DFT results

Crystal, Space group, Case, Functional, Remark, Result
a 3-atom Ni cluster on bare rutile TiO2(110), -, "lowest form found, unreacted with the surface", rev-vdW-DF2, the same calculation in r2SCAN+rVV10 missed its lab check; the program warned about an electronic state; depends on the slab's thickness, binding energy per atom relative to free atoms (positive = bound) 3.11 eV
GaP (F-43m) with Sn on 3.12% of the Ga sites (7.7×10²⁰ cm⁻³), -, "periodic array of neutral dopants, at the undoped r2SCAN lattice, no spin-orbit coupling", TASK on r2SCAN geometries, not checked against measurements, energy shift on doping of the lowest component of the split conduction band minimum -0.109 eV; spectral weight of the lowest level of the split conduction band edge 82 %; dopant-induced shift of the second-lowest CBM sublevel 0.057 eV; spectral weight of the second-lowest sublevel of the split CBM 7 %; doping-induced shift of the third-lowest CBM sublevel 0.243 eV; share of spectral weight in the third-lowest sublevel of the split CBM 9 %
low quartz (silica), -, "P–S defect pair (PSi–SO), lowest-energy structure taken separately for each charge", HSE06, the pair may not be bound; not checked against measurements, "ε(2+/+) − Ev 0.03 eV; pressure derivative of the (+2/+1) level position above the valence-band maximum 65 meV/GPa; pressure coefficient of the (+2/+1) transition level relative to the conduction band, as depth below the CBM 40 meV/GPa"
β-silicon nitride, -, "Pd at the Si position (PdSi), charge -1, spin 3/2, about Cs symmetry, nucleus: Pd with 4 N at 1.95 to 2.03 Å, part of the defect and with the most spin", HSE06, "transition-metal guests' couplings missed their lab check; the ground state is unsure; the orbital term is left out, and may be large", anisotropic hyperfine parameter b for ¹⁰⁵Pd (A∥ = a + 2b) -6.46 MHz
monoclinic (P21/c) HfO2 with Y on 6.25% of the cation sites and P on 6.25% of the cation sites, -, "stress-free, one quasi-random Hf28Y2P2O64 cell", r2SCAN+rVV10, -, angle between the a and c axes of the monoclinic cell (β) 99.9 °; crystal volume per cation-sublattice site 34.92 Å3
the reaction RuO4* → RuO3* + O* on Ru(10-15) precovered with 8.9 CO per nm², -, 1.35 nm² cell, optB88-vdW//rev-vdW-DF2, "the same calculation in rev-vdW-DF2 missed its lab check on clean surfaces' barriers; the barrier may be too high, as the path starts above the reactants' lowest state; the layer rearranges into a higher form than its reference, and a lower one may exist; the search may have missed a lower arrangement of the layer; the saddle is mainly another motion than the bond's breaking", "transition-state energy referenced to the vapor-phase reactant -3.33 eV; ΔΔE_TS (covered − clean, each vs. gas phase) 3.12 eV"
cubic yttrium oxide, -, "Si–O defect pair (Si_Y–Oᵢ), lowest-energy structure taken separately for each charge", HSE06, not checked against measurements, "ΔE_form at ε_vol = -1.5% (hydrostatic), q = -1, EF at VBM 53 meV; ΔE_form at ε_vol = +1.5% (hydrostatic), q = -1, EF at VBM -60 meV; ΔEf at -2% biaxial strain in the (001) plane, lowest-energy defect orientation, q = -1, EF = E_VBM -15 meV; ΔEf at +2% biaxial strain in the (001) plane, lowest-energy defect orientation, q = -1, EF = E_VBM -195 meV; E_form(ε = -1%) − E_form(ε = 0), uniaxial σ ∥ [110], q = -1, EF = EV, lowest-energy orientation -85 meV; E_form(ε = +1%) − E_form(ε = 0), uniaxial σ ∥ [110], q = -1, EF = EV, lowest-energy orientation -110 meV"
shorted MIM capacitor with a wurtzite AlN(0001) dielectric and Pt(111) electrodes, -, "8 cation planes thick, fcc Pt strained to fit the film, abrupt single-domain model, with 2/3 N added for each outermost cation at its top interface, at the bottom electrode", r2SCAN+rVV10, this method missed its lab check; an electrode reconstructed; includes any change in the interface's bonding, electron barrier change ΔΦn upon polarization switching (away from the electrode minus toward it) 0.01 eV; effective charge-screening length l_eff 0.000 Å
fluorinated m-HfO₂(-111) with 18.3 F/nm², -, "reaction Hf(OCH3)* + 3 F* → Hf vacancy + HfF3(OCH3)(g) at a top Hf atom (originally bonded to 6 F; already out on the surface, 6.3 Å from its lattice site), surface: rebuilt, cell area: 1.31 nm²", rev-vdW-DF2//r2SCAN+rVV10, "not checked against measurements; includes a rearrangement of the surface; the surface has many rebuilt forms, and lower ones may exist; the surface is metastable, as it has a lower form", energy to desorb the etch product 2.11 eV
the reaction Al(C2H5)3* → Al(C2H5)2* + C2H5* on Al-terminated θ-CuAl2(001) precovered with 2.2 hfac per nm², -, "1.83 nm² cell, hfac: hexafluoroacetylacetonate", RPBE//rev-vdW-DF2, "the barrier may be too high, as the path starts above the reactants' lowest state; the surface itself rearranges; counts from the reactant's rearranged layer; the top may be too high, as its layer is in a higher form than the reactant's; the search may have missed a lower arrangement of the layer; any barrier to entering the layer is left out; only an estimate, as no saddle converged", transition-state energy referenced to the vapor-phase reactant 0.89 eV
monoclinic hafnium oxide, "P2₁/c, monoclinic", "Os at the Hf position (OsHf), charge +1, spin 3/2, about C1 symmetry, nucleus: Hf with 7 O at 2.03 to 2.33 Å, 3.37 Å from the atom with the most spin", PBEsol on HSE06 geometries, -, N↑ − N↓ in the atom's Voronoi cell 0.010 electrons
near-interface V_C at SiO₂/4H-SiC(1-100), -, "site coordinated to 4 Si in the 4H-SiC layer, at a distance of 5.6 Å from interface 2", HSE06, one site in one model; this method missed its lab check; includes rebonding, Franck–Condon level for -1 → -2 above the valence band top of 4H-SiC 3.45 eV; Franck-Condon relaxation energy in charge state -2 after the vertical transition from -1 0.69 eV; Franck–Condon level for -2 → -1 above the valence band top of 4H-SiC 2.16 eV; Franck-Condon relaxation energy in charge state -1 after the vertical transition from -2 0.61 eV; configuration-coordinate difference ΔQ between the -1 and -2 charge states 3.1 amu^½ Å
wurtzite gallium nitride, -, "As–B defect pair (AsN–BGa), charge +1, Cs symmetry, local vibrational mode: the highest of 7", HSE06 at r2SCAN's lattice, -, harmonic wavenumber 857 cm⁻¹
bixbyite-structure In₂O₃(111) fluorinated to 3.4 F per nm², -, "reaction In(N2H4)2* + 3 F* → In vacancy + InF3(N2H4)2(g) at a top In atom (originally bonded to 3 O and 3 F), surface unit cell of 1.78 nm²", ωB97M-V//r2SCAN+rVV10, not checked against measurements; a state may be metastable, energy to desorb the etch product 4.45 eV
a-GaZnO (Ga:Zn = 2:1), -, "O atom (bonded to 2 Ga and 1 Zn; 3.64 Å from the defect) at interstitial H (charge +1; as a hydroxyl; nearest metals Ga at 2.5 Å, Zn at 2.6 Å, Ga at 3.2 Å, Zn at 3.3 Å and Ga at 3.3 Å)", r2SCAN, such values missed their lab check; a learned potential made the glass; includes a lasting rearrangement of the glass, ¹⁷O C_Q 4.26 MHz; electric field gradient asymmetry parameter 0.51
vitreous As₂Se₃, -, "reaction As-Se + NH3 → As-NH2 + H-Se of one molecule with one As-Se bond, lowest-lying among such bonds considered", r2SCAN+rVV10, this method missed its lab check on reaction energies; a learned potential made the glass, "ΔE_rxn (vs. free molecule + empty glass, negative = favourable) 0.40 eV"